## CaPtP (P-6m2), (11-20) surface, 22.1 Å film
vdW-DF results
remark: doubtful: it includes the strain energy of another functional's geometry
surface formation energy: 1.1 J m⁻²

## wolframite-type NiMoO4 (P2/c), Li substituting for Ni, 25% Li
PBEsol results
remark: not the ground state
cell spin magnetic moment: 5 Bohr magnetons
largest atomic spin magnetic moment: 1.232 Bohr magnetons

## (100) CdS surface (P42/mnm), t_film = 10.6 Å
HISS results
ionisation energy: 6.9 eV
observed: CdS (P63mc): ionisation energy 7.21 eV

## Hf2Si2TeS (P4mm)
PET-OMat-S (machine-learned potential) results
volume per atom: 20 Å3/atom